First-principles data

Crystal; Case; Method; Remark; Thermodynamic threshold energy at 0 K [eV]
electron-impact cracking of CoBr(CO)3 gas to CoBr(CO)2⁺ + CO + 2e⁻; -; B2GP-PLYP-D3(BJ)//ωB97X-D3(BJ); "not checked against measurements; a ground state's spin is unsure"; 10.08
EI fragmentation SiF2(NCO) + e⁻ → [NCO]⁺ + SiF2 + 2e⁻ (gas phase); -; B2GP-PLYP-D3(BJ)//ωB97X-D3(BJ); not checked against measurements; 14.84
electron-impact cracking of Sb(SH)2 gas to Sb(SH)⁺ + SH + 2e⁻; -; CCSD(T)//ωB97X-D3(BJ); not checked against measurements; 10.25
gas-phase dissociative ionization e⁻ + AlMe2(CH2tBu) → AlMe2 + CH2tBu⁺ (rearranged) + 2 e⁻; -; ωB97M-V//ωB97X-D3(BJ); not checked against measurements; 9.86
the gas-phase ion-pair formation e⁻ + HfHCl3 → HfHCl2⁺ + Cl⁻ + e⁻; -; B2GP-PLYP-D3(BJ)//ωB97X-D3(BJ); not checked against measurements; 9.48
gas-phase EI fragmentation MnO(OH)2 + e⁻ → [Mn(OH)2]⁺ + O + 2e⁻; -; CCSD(T)//ωB97X-D3(BJ); "not checked against measurements; some of this molecule's thresholds have a large triples correction; spin-contaminated"; 12.49
dissociative attachment process e + InH(NH2) → H⁻ + In(NH2) in the gas phase; -; B2GP-PLYP-D3(BJ)//ωB97X-D3(BJ); not checked against measurements; 0.41
the gas-phase dissociative electron attachment e⁻ + SiMe(NCO) → Si(NCO) + CH3⁻; -; r2SCAN-D4//ωB97X-D3(BJ); not checked against measurements; 2.99
gas-phase ion-pair dissociation e⁻ + ZrFCl3 → ZrFCl2⁺ + Cl⁻ + e⁻; -; r2SCAN-D4//ωB97X-D3(BJ); not checked against measurements; 9.24
gas-phase dissociative electron attachment e⁻ + Zn(CH2Ph)Cl → ZnCl + CH2Ph⁻; -; PBE0-D3(BJ)//ωB97X-D3(BJ); not checked against measurements; 1.70
gas-phase dissociative ionization e⁻ + Ge(SiMe3)Cl3 → GeCl3⁺ + SiMe3 + 2 e⁻; -; r2SCAN-D4//ωB97X-D3(BJ); not checked against measurements; 11.78
gas-phase dissociative ionization e⁻ + Li(dmae) → Li⁺ + dmae + 2 e⁻; dmae: 2-dimethylaminoethoxo; CCSD(T)//ωB97X-D3(BJ); not checked against measurements; 9.77
dissociative attachment process e + AlBr2I → I⁻ + AlBr2 in the gas phase; -; CCSD(T)//ωB97X-D3(BJ); not checked against measurements; 0.43
gas-phase dissociative ionization e⁻ + SiMeCl2 → SiMeCl + Cl⁺ + 2 e⁻; -; PBE0-D3(BJ)//ωB97X-D3(BJ); not checked against measurements; 16.50
gas-phase dissociative ionization e⁻ + Fe(iPr-amd) → Fe⁺ + iPr-amd + 2 e⁻; iPr-amd: N,N'-diisopropylacetamidinato; PBE0-D3(BJ)//ωB97X-D3(BJ); "not checked against measurements; a ground state's spin is unsure"; 10.58
gas-phase dissociative ionization e⁻ + SiH3(OPh) → SiH2(OPh)⁺ + H + 2 e⁻; -; PBE0-D3(BJ)//ωB97X-D3(BJ); not checked against measurements; 10.84
the gas-phase dissociative electron attachment e⁻ + SiH2(NCMe) → SiH(NCMe)⁻ + H; NCMe: acetonitrile; B2GP-PLYP-D3(BJ)//ωB97X-D3(BJ); not checked against measurements; 1.97
the gas-phase dissociative ionization e⁻ + SeH(OMe) → SeH + OCH3⁺ (rearranged) + 2 e⁻; -; CCSD(T)//ωB97X-D3(BJ); not checked against measurements; 9.32
the gas-phase dissociative electron attachment e⁻ + ZrCl3Br → ZrCl3⁻ + Br; -; CCSD(T)//ωB97X-D3(BJ); "not checked against measurements; a ground state's spin is unsure"; 2.75
gas-phase reaction e + CCl2I → CCl2 + I⁺ + 2e; -; ωB97M-V//ωB97X-D3(BJ); not checked against measurements; 11.83
the gas-phase dissociative electron attachment e⁻ + CMe4 → CH2tBu + H⁻; parent molecule: neopentane; B2GP-PLYP-D3(BJ)//ωB97X-D3(BJ); not checked against measurements; 3.75
the gas-phase dissociative electron attachment e⁻ + AuCl(C2H4) → Au(C2H4) + Cl⁻; -; CCSD(T)//ωB97X-D3(BJ); not checked against measurements; 0.92
gas-phase ion-pair dissociation e⁻ + AlClBr2 → AlClBr⁺ + Br⁻ + e⁻; -; ωB97M-V//ωB97X-D3(BJ); not checked against measurements; 8.57
dissociative attachment process e + CCl2I → Cl⁻ + CClI in the gas phase; -; CCSD(T)//ωB97X-D3(BJ); not checked against measurements; -0.63
gas-phase dissociative electron attachment e⁻ + AlMe2(O2CH) → AlMe2 + O2CH⁻; -; r2SCAN-D4//ωB97X-D3(BJ); not checked against measurements; 2.46
gas-phase reaction e + SbBr3 → SbBr2 + Br⁺ + 2e; -; PBE0-D3(BJ)//ωB97X-D3(BJ); not checked against measurements; 14.52
gas-phase reaction e + SnH2(SiH3) → SnH(SiH3) + H⁺ + 2e; -; r2SCAN-D4//ωB97X-D3(BJ); not checked against measurements; 15.86
gas-phase reaction e + GeF2(NH2) → GeF(NH2) + F⁺ + 2e; -; r2SCAN-D4//ωB97X-D3(BJ); not checked against measurements; 20.85
gas-phase dissociative electron attachment e⁻ + AlBr3(NCMe) → AlBr3⁻ + MeCN; NCMe: acetonitrile; PBE0-D3(BJ)//ωB97X-D3(BJ); not checked against measurements; -0.41
gas-phase dissociative electron attachment e⁻ + SiH3(SiMe3) → SiH2(SiMe3) + H⁻; -; r2SCAN-D4//ωB97X-D3(BJ); not checked against measurements; 2.88
gas-phase dissociative ionization e⁻ + MoCpBr2 → MoBr2 + Cp⁺ + 2 e⁻; -; ωB97M-V//ωB97X-D3(BJ); not checked against measurements; 12.16
the gas-phase dissociative electron attachment e⁻ + ReO3F → ReO2F⁻ + O; -; B2GP-PLYP-D3(BJ)//ωB97X-D3(BJ); not checked against measurements; 4.08